DFT results

r2SCAN+D4 gives Hg2Zn3S4Se in R3m a heat of formation of -0.7 eV/atom.
MS2 gives PtAu in R-3m a mean atomic volume of 16 Å³/atom.
DFT-HSE06 predicts that Ti2NbN3 in Immm has a Debye temperature Θ_D from the average sound velocity of 844.9 K.
rev-vdW-DF2 predicts that Rb3TlCl4 in I4/mmm (-1.5% biaxial strain in the (100) plane) has a ΔE vs. the undeformed cell of 2.580 meV/atom and a mean in-plane stress (negative in compression) of -0.818 GPa.
PET-MAD-S 1.6 (machine-learned potential) gives Sr3As2 in P-3m1 (remark: doubtful: it relaxed to a cell whose proportions differ from the given one's by over 8%) a mean atomic volume of 34 Å³/atom.
r2SCAN+rVV10 gives Sc3Ru2Au in Cmmm a mean atomic volume of 17 Å³/atom.
SevenNet-0 (machine-learned potential) predicts that MoPt3 in P63/mmc has a mean atomic volume of 16 Å³/atom.
PET-OMat-S (machine-learned potential) gives AuPN2 in I-42d (remark: without LO-TO splitting) a top zone-centre optical mode of 1024 cm^-1.